{"compound": "HfCp2Me2 adsorbed on amorphous HfO2 with 6.7 OH per nm²", "system": "0.84 intact molecules per nm²", "method": "r²SCAN+rVV10", "remark": "one small patch, and a learned potential made the glass", "surface deformation energy [eV]": 0.08, "ΔE_def of the adsorbate [eV]": 0.08, "interaction energy between the deformed adsorbate and the deformed surface [eV]": -1.37, "nonlocal vdW term of the adsorption energy [eV]": -0.77}
{"compound": "MoF6 adsorption complex on hydroxylated rutile SnO2(110) (4.7 terminal OH/nm², 4.7 bridging OH/nm²)", "system": "0.78 intact molecules per nm²", "method": "r²SCAN+rVV10", "surface deformation energy [eV]": 0.97, "ΔE_def of the adsorbate [eV]": 1.69, "interaction energy between the deformed adsorbate and the deformed surface [eV]": -3.29, "nonlocal vdW term of the adsorption energy [eV]": -0.35}
{"compound": "HCOOH on NH-terminated θ-TaN(0001), a complete NH layer occupying the next N sites", "system": "1.12 intact molecules per nm²", "method": "r²SCAN+rVV10", "remark": "an idealized termination", "surface deformation energy [eV]": 0.12, "ΔE_def of the adsorbate [eV]": 0.04, "interaction energy between the deformed adsorbate and the deformed surface [eV]": -0.70, "nonlocal vdW term of the adsorption energy [eV]": -0.19, "change in zero-point vibrational energy on adsorption [eV]": 0.02, "highest-frequency harmonic mode of the adsorbate [cm-1]": 3211}
{"compound": "XeF2 adsorbed on Si(110), with one H on each top Si atom", "system": "coverage 0.80 per nm², intact", "method": "r²SCAN+rVV10", "remark": "at best metastable, as a reacted form is lower in r2SCAN+rVV10", "surface deformation energy [eV]": 0.00, "ΔE_def of the adsorbate [eV]": 0.00, "interaction energy between the deformed adsorbate and the deformed surface [eV]": -0.23, "nonlocal vdW term of the adsorption energy [eV]": -0.14, "change in zero-point vibrational energy on adsorption [eV]": 0.01, "highest-frequency harmonic mode of the adsorbate [cm-1]": 538}
{"compound": "AlCl3 adsorbate on the clean (111) surface of palladium", "system": "0.95 intact molecules per nm²", "method": "r²SCAN+rVV10", "surface deformation energy [eV]": 0.07, "ΔE_def of the adsorbate [eV]": 0.89, "interaction energy between the deformed adsorbate and the deformed surface [eV]": -3.31, "nonlocal vdW term of the adsorption energy [eV]": -0.55, "change in zero-point vibrational energy on adsorption [eV]": 0.00, "highest-frequency harmonic mode of the adsorbate [cm-1]": 473}
{"compound": "N adatom on clean Pt(111)", "system": "0.94 adsorbates per nm²", "method": "r²SCAN+rVV10", "remark": "the program warned about an electronic state", "surface deformation energy [eV]": 0.30, "interaction energy between the deformed adsorbate and the deformed surface [eV]": -4.94, "nonlocal vdW term of the adsorption energy [eV]": -0.12, "change in zero-point vibrational energy on adsorption [eV]": 0.09, "highest-frequency harmonic mode of the adsorbate [cm-1]": 516}
{"compound": "H2O + bare rutile TiO2(110) system", "system": "0.87 intact molecules per nm²", "method": "r²SCAN+rVV10", "surface deformation energy [eV]": 0.25, "ΔE_def of the adsorbate [eV]": 0.03, "interaction energy between the deformed adsorbate and the deformed surface [eV]": -1.41, "nonlocal vdW term of the adsorption energy [eV]": -0.15, "change in zero-point vibrational energy on adsorption [eV]": 0.11, "highest-frequency harmonic mode of the adsorbate [cm-1]": 3821}
{"compound": "HCOOH adsorbed on amorphous Al2O3 with 7.2 F per nm²", "system": "coverage 0.90 per nm², intact", "method": "r²SCAN+rVV10", "remark": "one small patch, and a learned potential made the glass; the surface is metastable, as it has a lower form", "surface deformation energy [eV]": 0.58, "ΔE_def of the adsorbate [eV]": 0.28, "interaction energy between the deformed adsorbate and the deformed surface [eV]": -2.62, "nonlocal vdW term of the adsorption energy [eV]": -0.16, "change in zero-point vibrational energy on adsorption [eV]": 0.06, "highest-frequency harmonic mode of the adsorbate [cm-1]": 3180}
{"compound": "TiI4 adsorbed on monolayer MoS2 (freestanding)", "system": "0.72 intact molecules per nm²", "method": "r²SCAN+rVV10", "surface deformation energy [eV]": 0.00, "ΔE_def of the adsorbate [eV]": 0.00, "interaction energy between the deformed adsorbate and the deformed surface [eV]": -0.56, "nonlocal vdW term of the adsorption energy [eV]": -0.45, "change in zero-point vibrational energy on adsorption [eV]": 0.01, "highest-frequency harmonic mode of the adsorbate [cm-1]": 330}
{"compound": "EtCOOH adsorbed on β-Si3N4(0001) with 6.0 F and 6.0 NH per nm²", "system": "0.67 intact molecules per nm²", "method": "r²SCAN+rVV10", "surface deformation energy [eV]": 0.08, "ΔE_def of the adsorbate [eV]": 0.02, "interaction energy between the deformed adsorbate and the deformed surface [eV]": -0.86, "nonlocal vdW term of the adsorption energy [eV]": -0.28}
{"compound": "AlCl3 adsorbed on Ge(111), with one Cl on each top Ge atom", "system": "coverage 0.80 per nm², intact", "method": "r²SCAN+rVV10", "surface deformation energy [eV]": 0.06, "ΔE_def of the adsorbate [eV]": 0.09, "interaction energy between the deformed adsorbate and the deformed surface [eV]": -0.52, "nonlocal vdW term of the adsorption energy [eV]": -0.24, "change in zero-point vibrational energy on adsorption [eV]": 0.01, "highest-frequency harmonic mode of the adsorbate [cm-1]": 598}
{"compound": "trisilylamine adsorbed on TiN(111), with a full layer of O in the places of the next N", "system": "1.08 intact molecules per nm²", "method": "r²SCAN+rVV10", "remark": "an idealized termination", "surface deformation energy [eV]": 0.00, "ΔE_def of the adsorbate [eV]": 0.06, "interaction energy between the deformed adsorbate and the deformed surface [eV]": -0.58, "nonlocal vdW term of the adsorption energy [eV]": -0.43}
{"compound": "HCOOH adsorbed on α-cristobalite SiO2(101) with 4.9 Si-CH3 per nm²", "system": "coverage 0.61 per nm², intact", "method": "r²SCAN+rVV10", "surface deformation energy [eV]": 0.03, "ΔE_def of the adsorbate [eV]": 0.02, "interaction energy between the deformed adsorbate and the deformed surface [eV]": -0.53, "nonlocal vdW term of the adsorption energy [eV]": -0.16, "change in zero-point vibrational energy on adsorption [eV]": 0.04, "highest-frequency harmonic mode of the adsorbate [cm-1]": 3339}
{"compound": "HfCl4 adsorbed on Si0.5Ge0.5(100)-(2×1), with one Cl on each dimer atom", "system": "coverage 0.82 per nm², intact", "method": "r²SCAN+rVV10", "remark": "one random arrangement of the alloy", "surface deformation energy [eV]": 0.01, "ΔE_def of the adsorbate [eV]": 0.02, "interaction energy between the deformed adsorbate and the deformed surface [eV]": -0.39, "nonlocal vdW term of the adsorption energy [eV]": -0.26, "change in zero-point vibrational energy on adsorption [eV]": 0.01, "highest-frequency harmonic mode of the adsorbate [cm-1]": 396}
{"compound": "TiCp(NMe2)3 adsorbed on bare C54-TiSi2(001)", "system": "0.64 intact molecules per nm²", "method": "r²SCAN+rVV10", "remark": "the thin slab distorts; the surface is metastable, as it has a lower form", "surface deformation energy [eV]": 0.05, "ΔE_def of the adsorbate [eV]": 0.19, "interaction energy between the deformed adsorbate and the deformed surface [eV]": -1.68, "nonlocal vdW term of the adsorption energy [eV]": -0.80}
{"compound": "AlMe2Cl adsorbed on fluorinated MgO(111), with 13.1 bridging F per nm²", "system": "1.09 intact molecules per nm²", "method": "r²SCAN+rVV10", "surface deformation energy [eV]": 0.09, "ΔE_def of the adsorbate [eV]": 0.10, "interaction energy between the deformed adsorbate and the deformed surface [eV]": -0.67, "nonlocal vdW term of the adsorption energy [eV]": -0.30}